According to GGA-PBE, C substituting for N in TaMoN2 (P63/mmc) (1 in 16) (remark: doubtful: the cells may differ in a second way, such as a distortion that only some of them made, so their differences needn't come from the stated change) has a density of states within about 0.4 eV of the Fermi level of 0.261 states/eV per atom.
According to GGA-PBE, a neutral Sn vacancy in KInSn (F-43m) (24-atom cell) has a density of states within about 0.4 eV of the Fermi level of 0.276 states/eV per atom.
According to DFT-LDA, the point defect Sᵢ⁰ in PPbSY (P4/mmm) (32 atoms per supercell) has a density of states within about 0.4 eV of the Fermi level of 0.082 states/eV per atom.
At the r²SCAN level, pyrite-type rhodium diselenide shows a density of states within about 0.4 eV of the Fermi level of 0.669 states/eV per atom.
At the MS2 level, the point defect Hf(Nb) (next to 12 Co and 4 Nb) in ordered Ta₀.₂₅Nb₀.₇₅Co₂ (P4̄m2) (1 out of 6) shows a density of states within about 0.4 eV of the Fermi level of 1.239 states/eV per atom.
According to r²SCAN, the point defect In(Si) (next to 5 Ge, 1 Mo and 4 W) in Ge₄MoSi₄W₃ (I4mm) (x_In = 25%) has a density of states within about 0.4 eV of the Fermi level of 0.249 states/eV per atom.
At the GGA-PBEsol level, the point defect Nb(Ta)⁰ in ordered Ta₀.₂₅Nb₀.₇₅C (Pm3̄m) (32 atoms per supercell) (remark: doubtful: the k-mesh, or the interpolation on it, may be too coarse) shows a density of states within about 0.4 eV of the Fermi level of 0.352 states/eV per atom.
At the WC level, the point defect W(Ru)⁰ (site 2 of 2) in ordered W₀.₅Mo₀.₅Ru₃ (P6̄m2) (24 atoms per supercell) shows a density of states within about 0.4 eV of the Fermi level of 0.886 states/eV per atom.
At the vdW-DF2 level, Ta substituting for Sr in SrGa2 (P6/mmm) (1 in 8) shows a density of states within about 0.4 eV of the Fermi level of 0.453 states/eV per atom.
According to GGA-PBE, the point defect Hf(Ti) in a sheet of titanium diselenide (x_Hf = 25%) (remark: doubtful) has a density of states within about 0.4 eV of the Fermi level of 0.221 states/eV per atom.
At the PBE+D3(BJ) level, the point defect W(Nb) in NbS₄Sb (P6̄m2) (1 out of 4) shows a density of states within about 0.4 eV of the Fermi level of 0.479 states/eV per atom.
According to DFT-LDA, ZrMo3Te8 (Pm) has a density of states within about 0.4 eV of the Fermi level of 0.512 states/eV per atom.
According to GGA-PBEsol, the point defect Nb(Hf) in HfN₃Ti₂ (I4/mmm) (1 out of 5) has a density of states within about 0.4 eV of the Fermi level of 0.392 states/eV per atom.
At the GGA-PBE level, the point defect Pt(Ag) in silver (1 out of 27) (remark: doubtful) shows a density of states within about 0.4 eV of the Fermi level of 0.238 states/eV per atom.
According to DFT-LDA, the point defect Cl(C) in C₂HfTa (R3̄m) (x_Cl = 25%) has a density of states within about 0.4 eV of the Fermi level of 0.456 states/eV per atom.
According to DFT-LDA, spinel tricobalt tetrasulfide has a density of states within about 0.4 eV of the Fermi level of 0.558 states/eV per atom.
At the GGA-PBEsol level, a neutral Si-on-Li antisite (13-fold site) in Li2Si (R-3m) (24-atom cell) shows a density of states within about 0.4 eV of the Fermi level of 0.234 states/eV per atom.
According to r²SCAN, the point defect Sn(Ti) in ordered Hf₁.₅Ti₀.₅N (Cc) (1 out of 6) has a density of states within about 0.4 eV of the Fermi level of 0.460 states/eV per atom.
At the r²SCAN level, AuCu (P6̄m2) (remark: doubtful) shows a density of states within about 0.4 eV of the Fermi level of 0.280 states/eV per atom.
At the rSCAN level, N₃Ti₂Zr (P3̄m1) shows a density of states within about 0.4 eV of the Fermi level of 0.380 states/eV per atom.
According to GGA-PBEsol, FeB-type titanium monoboride has a density of states within about 0.4 eV of the Fermi level of 0.532 states/eV per atom.
At the GGA-PBEsol level, Al₅Cu₃Ni₂ (Cm) shows a density of states within about 0.4 eV of the Fermi level of 0.290 states/eV per atom.
According to GGA-PBE, the point defect Ge(Nb)⁰ in niobium digermanide (P3₂12) (27 atoms per supercell) (remark: doubtful: the average over energy may be far from the value at the Fermi level itself, and can even change the other way) has a density of states within about 0.4 eV of the Fermi level of 0.376 states/eV per atom.
At the GGA-PBE level, CCu₃Hg (R3̄m) shows a density of states within about 0.4 eV of the Fermi level of 0.313 states/eV per atom.